Simulation summary

Q: What does RPBE//rev-vdW-DF2 give for BH2* on Ru(0001) at an acac precoverage of 2.5 nm⁻² (1.59 nm² cell, acac: acetylacetonate) (remark: the same calculation in rev-vdW-DF2 missed its lab check on clean surfaces; the clean surface's cell may differ in width)?
A: The change in E_ads with respect to the pristine surface (positive = less strongly bound) is 0.25 eV.

Task: estimate the r2SCAN+rVV10//rev-vdW-DF2 result for CH3O adsorbed on the (110) face of molybdenum already covered with 2.3 cyclopentadienyl ligands per square nanometer (supercell area of 1.75 nm²) (remark: the same calculation in rev-vdW-DF2 missed its lab check on clean surfaces; the clean surface's cell may differ in width).
Answer: change in E_ads with respect to the pristine surface (positive = less strongly bound) 0.18 eV